Computed values

According to DFT-r2SCAN, bulk diffusion of Ge in Rh (remark: this method missed its lab check) has a migration energy of the Ge–vacancy pair on Rh sites of 1.48 eV.